Simulation summary

At the r²SCAN+rVV10 level, a HfSSe (Se-Hf-S from the bottom) on HfSe₂ bilayer with the HfSe₂ layer on AbC and the HfSSe layer on BcA sites (stacking sequence read from the bottom up, capital letters denote anions, lattice-matched by strain) (remark: not checked against measurements) shows a VB edge position at Γ relative to E_vac on the upper side of -5.742 eV, a layer 1 contribution to the VBM (layers counted from the bottom) of 99 %, a layer 2 contribution to the VBM (layers counted from the bottom) of 1 %, an E_CBM(M) − E_vac (top side) of -5.004 eV, a proportion of the conduction-band-edge state localised in layer 1 from the bottom of 50 % and a proportion of the conduction-band-edge state localised in layer 2 from the bottom of 50 %.
According to rev-vdW-DF2, ML SnSe₂ atop polar ML CuBiP₂Se₆ (√3×√3/1×1 supercell, twist angle 30°, polar layer strained to match, its polarization pointing toward SnSe₂, which is on its Cu side) (remark: not checked against measurements) has an energy of the valence band top measured from the vacuum level above of -5.927 eV and an EC − E_vac,top of -5.414 eV.
At the HSE06 on r²SCAN+rVV10 geometries level, 4-layer GaS with AbbA CaaC AbbA BaaB stacking (stacking listed bottom to top, anions in uppercase) (remark: not checked against measurements) shows a VB edge position at Γ relative to E_vac on the upper side of -6.275 eV, a layer 1 contribution to the VBM (layers counted from the bottom) of 14 %, a layer 2 contribution to the VBM (layers counted from the bottom) of 38 %, a layer 3 contribution to the VBM (layers counted from the bottom) of 36 %, a layer 4 contribution to the VBM (layers counted from the bottom) of 12 % and an E_CBM(M) − E_vac (top side) of -3.723 eV.
At the HSE06 on r²SCAN+rVV10 geometries level, bilayer InTe (GaSe type), antiparallel, AbbA BaaB (stacking listed bottom to top, anions in uppercase) (remark: not checked against measurements) shows a VBM energy at 0.12 of the way from Γ to K, with the vacuum level above the slab set to zero of -5.509 eV, a layer 1 contribution to the VBM (layers counted from the bottom) of 50 %, a layer 2 contribution to the VBM (layers counted from the bottom) of 50 %, an E_CBM(M) − E_vac (top side) of -3.814 eV, a proportion of the conduction-band-edge state localised in layer 1 from the bottom of 50 % and a proportion of the conduction-band-edge state localised in layer 2 from the bottom of 50 %.
At the PBEsol with spin-orbit coupling level, CuYP₂S₆ monolayer, CuInP₂S₆ structure type (polarization up, relaxed from polar initial positions) (remark: not checked against measurements; another form is lower than the polar one) shows a VB edge position at Γ relative to E_vac on the upper side of -5.990 eV and an energy of the conduction band bottom at K with the top-side vacuum level set to zero of -4.143 eV.
At the r²SCAN+rVV10 level, a parallel GaSe-type AlS/PtS₂ heterobilayer (AlS on top) in AbC/AbbA stacking (stacking sequence read from the bottom up, capital letters denote anions, lattice-matched by strain) (remark: not checked against measurements) shows a VBM energy at 0.27 of the way from Γ to K, with the vacuum level above the slab set to zero of -6.123 eV, a layer 1 contribution to the VBM (layers counted from the bottom) of 58 %, a layer 2 contribution to the VBM (layers counted from the bottom) of 42 %, an EC − E_vac (vacuum above, CBM at k = Γ + 0.46(M − Γ)) of -4.408 eV, a proportion of the conduction-band-edge state localised in layer 1 from the bottom of 98 % and a proportion of the conduction-band-edge state localised in layer 2 from the bottom of 2 %.
At the rev-vdW-DF2 level, bilayer CdCl₂ at 0° twist with the stacking sequence AbC AbC (stacking listed bottom to top, anions in uppercase) (remark: not checked against measurements) shows an energy of the valence band top measured from the vacuum level above of -8.100 eV and an EC − E_vac,top of -4.474 eV.
At the rev-vdW-DF2 with spin-orbit coupling level, a bilayer of SnSSe (S-Sn-Se from the bottom) on ZrS2 in AbC BaC stacking (sites lettered from the bottom, anions in capitals, strained to a common lattice) (remark: not checked against measurements) shows a VB edge position at Γ relative to E_vac on the upper side of -5.866 eV, a layer 1 contribution to the VBM (layers counted from the bottom) of 0.00 %, a layer 2 contribution to the VBM (layers counted from the bottom) of 100 %, an E_CBM(M) − E_vac (top side) of -5.290 eV, a proportion of the conduction-band-edge state localised in layer 1 from the bottom of 40 % and a proportion of the conduction-band-edge state localised in layer 2 from the bottom of 60 %.
At the optB86b-vdW level, AbBcA BaCcB-stacked bilayer In₂S₃ (α-In₂Se₃ structure) with the tetrahedral sides facing outward (under -4% biaxial strain, stacking listed bottom to top, anions in uppercase) (remark: not checked against measurements; a layer's own planes slip at some shifts, so it may keep its form only by symmetry) shows an energy of the valence band top measured from the vacuum level above of -5.366 eV and an EC − E_vac,top of -4.378 eV.
At the rev-vdW-DF2 with spin-orbit coupling level, a bilayer of GaSe-type GaInSe2 (Se-Ga-In-Se from the bottom) on ZrSe2 in AbC AbbA stacking (stacking sequence read from the bottom up, capital letters denote anions, lattice-matched by strain) (remark: not checked against measurements) shows a VB edge position at Γ relative to E_vac on the upper side of -5.943 eV, a layer 1 contribution to the VBM (layers counted from the bottom) of 3 %, a layer 2 contribution to the VBM (layers counted from the bottom) of 97 %, an E_CBM(M) − E_vac (top side) of -5.518 eV, a proportion of the conduction-band-edge state localised in layer 1 from the bottom of 98 % and a proportion of the conduction-band-edge state localised in layer 2 from the bottom of 2 %.
According to optB86b-vdW, 2L CaI₂ with parallel AbC BcA stacking (stacking listed bottom to top, anions in uppercase) (remark: not checked against measurements) has an energy of the valence band top measured from the vacuum level above of -6.734 eV and an EC − E_vac,top of -3.073 eV.
At the optB86b-vdW level, a bilayer of H-WSeTe (Te-W-Se from the bottom) on H-WSeTe (Se-W-Te from the bottom) in AbA BaB stacking (stacking listed bottom to top, anions in uppercase) (remark: not checked against measurements) shows an energy of the valence band top measured from the vacuum level above of -5.375 eV and an EC − E_vac,top of -4.239 eV.
According to DFT (LDA), In₂Se₂Te quintuple layer of α-In₂Se₃ type (Te-In-Se-In-Se from the top) (top-tetrahedral reversed form strained to the lattice of the bottom-tetrahedral polar form) (remark: not checked against measurements) has an energy of the valence band top measured from the vacuum level above of -5.158 eV and an EC − E_vac,top of -3.832 eV.
According to HSE06 on r²SCAN+rVV10 geometries, HfSSe (Se/Hf/S, bottom to top) atop monolayer SnS₂, AbC AcB stacking (stacking sequence read from the bottom up, capital letters denote anions, lattice-matched by strain) (remark: not checked against measurements) has a VB edge position at Γ relative to E_vac on the upper side of -6.294 eV, a layer 1 contribution to the VBM (layers counted from the bottom) of 0.00 %, a layer 2 contribution to the VBM (layers counted from the bottom) of 100 %, an E_CBM(M) − E_vac (top side) of -4.963 eV, a proportion of the conduction-band-edge state localised in layer 1 from the bottom of 50 % and a proportion of the conduction-band-edge state localised in layer 2 from the bottom of 50 %.
According to optB86b-vdW, the ML SnS₂/ML Al₂Se₃ vdW heterostructure (Al₂Se₃ in the polar α-In₂Se₃ phase) (1×1 on 1×1 supercell, polar layer strained to match, polarization pointing away from SnS₂, which sits on the sixfold-coordinated side) (remark: not checked against measurements) has an energy of the valence band top measured from the vacuum level above of -6.474 eV and an EC − E_vac,top of -5.394 eV.
At the r²SCAN+rVV10 level, a bilayer of H-MoSeTe (Te-Mo-Se from the bottom) on H-MoSeTe (Se-Mo-Te from the bottom) in AbA CbC stacking (sites lettered from the bottom, anions in capitals) (remark: not checked against measurements) shows a VBM at K relative to the vacuum level above of -5.753 eV, a layer 1 contribution to the VBM (layers counted from the bottom) of 50 %, a layer 2 contribution to the VBM (layers counted from the bottom) of 50 %, an energy of the conduction band bottom at K with the top-side vacuum level set to zero of -4.381 eV, a proportion of the conduction-band-edge state localised in layer 1 from the bottom of 50 % and a proportion of the conduction-band-edge state localised in layer 2 from the bottom of 50 %.
According to HSE06 on r²SCAN+rVV10 geometries, CuGaP₂S₆ monolayer, CuInP₂S₆ structure type (polarization up, relaxed from polar initial positions) (remark: not checked against measurements; another form is lower than the polar one) has a VBM at K relative to the vacuum level above of -6.474 eV and an energy of the conduction band bottom at the zone centre with the top-side vacuum level set to zero of -3.819 eV.
According to rev-vdW-DF2 with spin-orbit coupling, an α-In₂Se₃-type In₂Te₃ bilayer with AcBbA BcCaB stacking and the fourfold-coordinated cations of both layers next to the interface (stacking listed bottom to top, anions in uppercase) (remark: not checked against measurements; a layer's own planes slip at some shifts, so it may keep its form only by symmetry) has a VB edge position at Γ relative to E_vac on the upper side of -5.465 eV, a layer 1 contribution to the VBM (layers counted from the bottom) of 1 %, a layer 2 contribution to the VBM (layers counted from the bottom) of 99 %, an energy of the conduction band bottom at the zone centre with the top-side vacuum level set to zero of -5.209 eV, a proportion of the conduction-band-edge state localised in layer 1 from the bottom of 49 % and a proportion of the conduction-band-edge state localised in layer 2 from the bottom of 51 %.
According to HSE06 on r²SCAN+rVV10 geometries, PtSSe (Se/Pt/S, bottom to top) atop monolayer HfS₂, AbC AcB stacking (stacking sequence read from the bottom up, capital letters denote anions, lattice-matched by strain) (remark: not checked against measurements) has a VB edge position at Γ relative to E_vac on the upper side of -6.977 eV, a layer 1 contribution to the VBM (layers counted from the bottom) of 0.00 %, a layer 2 contribution to the VBM (layers counted from the bottom) of 100 %, an E_CBM(M) − E_vac (top side) of -5.754 eV, a proportion of the conduction-band-edge state localised in layer 1 from the bottom of 100 % and a proportion of the conduction-band-edge state localised in layer 2 from the bottom of 0.00 %.
At the DFT (LDA) level, AlSe/SnS₂ bilayer with AlSe in the GaSe structure on top, parallel, AbC BccB stacking (stacking sequence read from the bottom up, capital letters denote anions, lattice-matched by strain) (remark: not checked against measurements) shows an energy of the valence band top measured from the vacuum level above of -5.996 eV and an EC − E_vac,top of -5.345 eV.
According to DFT (LDA), a bilayer of SnSSe (S-Sn-Se from the bottom) in AbC AbC stacking (stacking listed bottom to top, anions in uppercase) (remark: not checked against measurements) has an energy of the valence band top measured from the vacuum level above of -6.009 eV and an EC − E_vac,top of -5.289 eV.
At the HSE06 on r²SCAN+rVV10 geometries level, 4L GaSe (stacking sequence AbbA CaaC BccB CbbC, from the bottom) (stacking listed bottom to top, anions in uppercase) (remark: not checked against measurements) shows a VB maximum at 0.08 of the Γ-to-M segment (upper vacuum level set to zero) of -5.717 eV, a layer 1 contribution to the VBM (layers counted from the bottom) of 15 %, a layer 2 contribution to the VBM (layers counted from the bottom) of 38 %, a layer 3 contribution to the VBM (layers counted from the bottom) of 34 %, a layer 4 contribution to the VBM (layers counted from the bottom) of 12 % and an energy of the conduction band bottom at the zone centre with the top-side vacuum level set to zero of -3.591 eV.
At the optB86b-vdW level, a SnSSe (S-Sn-Se from the bottom) on SnS₂ bilayer with the SnS₂ layer on AbC and the SnSSe layer on BcA sites (stacking sequence read from the bottom up, capital letters denote anions, lattice-matched by strain) (remark: not checked against measurements) shows an energy of the valence band top measured from the vacuum level above of -5.995 eV and an EC − E_vac,top of -5.368 eV.
At the DFT (LDA) level, a GaSe-type Ga₂SSe homobilayer with S-terminated inner faces and Se-terminated outer faces in AbbA BccB stacking, Ga pairs in the middle of each layer (stacking listed bottom to top, anions in uppercase) (remark: not checked against measurements) shows an energy of the valence band top measured from the vacuum level above of -5.735 eV and an EC − E_vac,top of -3.976 eV.
According to DFT (LDA), a bilayer of WSiGeN4 (N-Si-N-W-N-Ge-N from the bottom) on WSi2N4 in AbBcBbA BcCaCcB stacking (stacking sequence read from the bottom up, capital letters denote anions, lattice-matched by strain) (remark: not checked against measurements) has an energy of the valence band top measured from the vacuum level above of -5.628 eV and an EC − E_vac,top of -3.947 eV.
At the optB86b-vdW level, a bilayer of GaSe-type GaInSe2 (Se-Ga-In-Se from the bottom) on SnSe2 in AbC AccA stacking (stacking sequence read from the bottom up, capital letters denote anions, lattice-matched by strain) (remark: not checked against measurements) shows an energy of the valence band top measured from the vacuum level above of -6.069 eV and an EC − E_vac,top of -5.551 eV.
According to HSE06 on r²SCAN+rVV10 geometries, monolayer NbOBr₂ (NbOI₂ type) (+2% uniaxial strain along the halogen-bridged direction with the perpendicular axis clamped, polar-start relaxation) (remark: not checked against measurements) has a valence band maximum relative to the vacuum above (at X) of -6.365 eV and an energy of the conduction band bottom at Y with the top-side vacuum level set to zero of -4.618 eV.
At the optB86b-vdW level, a 6-layer stack of BN in Ab Bc Ca Bc Ca Bc stacking (stacking listed bottom to top, anions in uppercase) (remark: not checked against measurements) shows an energy of the valence band top measured from the vacuum level above of -5.862 eV and an EC − E_vac,top of -1.724 eV.
According to rev-vdW-DF2, a bilayer of ZrSSe (Se-Zr-S from the bottom) on ZrSSe (S-Zr-Se from the bottom) in AbC AcB stacking (stacking listed bottom to top, anions in uppercase) (remark: not checked against measurements) has an energy of the valence band top measured from the vacuum level above of -5.890 eV and an EC − E_vac,top of -5.337 eV.
At the r²SCAN+rVV10 level, a 5-layer stack of InSe in AbbA BccB AbbA BccB CaaC stacking (stacking listed bottom to top, anions in uppercase) (remark: not checked against measurements) shows a VBM energy at 0.07 of the way from Γ to K, with the vacuum level above the slab set to zero of -5.672 eV, a layer 1 contribution to the VBM (layers counted from the bottom) of 10 %, a layer 2 contribution to the VBM (layers counted from the bottom) of 24 %, a layer 3 contribution to the VBM (layers counted from the bottom) of 32 %, a layer 4 contribution to the VBM (layers counted from the bottom) of 24 % and a layer 5 contribution to the VBM (layers counted from the bottom) of 10 %.
At the rev-vdW-DF2 with spin-orbit coupling level, the ML SnSe₂/ML Al₂Se₃ vdW heterostructure (Al₂Se₃ in the polar α-In₂Se₃ phase) (1×1 on 1×1 supercell, polar layer strained to match, polarization pointing away from SnSe₂, which sits on the sixfold-coordinated side) (remark: not checked against measurements) shows a VB edge position at Γ relative to E_vac on the upper side of -6.102 eV, a layer 1 contribution to the VBM (layers counted from the bottom) of 0.00 %, a layer 2 contribution to the VBM (layers counted from the bottom) of 100 %, an E_CBM(M) − E_vac (top side) of -5.424 eV, a proportion of the conduction-band-edge state localised in layer 1 from the bottom of 8 % and a proportion of the conduction-band-edge state localised in layer 2 from the bottom of 92 %.
According to r²SCAN+rVV10, a bilayer of BiTeI (Te-Bi-I from the bottom) on BiTeI (I-Bi-Te from the bottom) in AcB AcB stacking (sites lettered from the bottom, anions in capitals) (remark: not checked against measurements) has a VB edge position at Γ relative to E_vac on the upper side of -5.735 eV, a layer 1 contribution to the VBM (layers counted from the bottom) of 50 %, a layer 2 contribution to the VBM (layers counted from the bottom) of 50 %, an energy of the conduction band bottom at the zone centre with the top-side vacuum level set to zero of -4.359 eV, a proportion of the conduction-band-edge state localised in layer 1 from the bottom of 50 % and a proportion of the conduction-band-edge state localised in layer 2 from the bottom of 50 %.